Computed values

Crystal	Case	Theory	Remark	Zn 2p3/2 BE (vs. E_vac of the adsorbate-free surface, one-point calibration to experiment) [eV]
pristine am-InGaZnO4 surface	surface Zn atom (bonded to 4 O; 1.7 Å below the adsorbate-free surface's top heavy atom) beside reacted ZnEt2 (split into C2H5Zn (on O) and C2H5 (on In)), at a coverage of 0.86/nm²	HSE06 ΔSCF on r2SCAN+rVV10 geometries	its lab check passed, but had no case like this; one small patch, and a learned potential made the glass; its calibration, in a metal, may not carry over; other products may be lower	1027.64
hydroxylated wurtzite ZnO(0001), with 5.6 bridging OH per nm²	surface Zn atom (bonded to 3 O, and to F of the adsorbate; 1.2 Å below the adsorbate-free surface's top heavy atom) beside reacted HF (split into F (on Zn) and H (on O)), coverage 0.92 per nm²	r2SCAN ΔSCF on r2SCAN+rVV10 geometries	its lab check passed, but had no case like this; the slab has an unscreened polarization field; the slab's own field lowers the top's lines by roughly 0.2 eV against the substrate's; its calibration, in a metal, may not carry over; other products may be lower	1024.27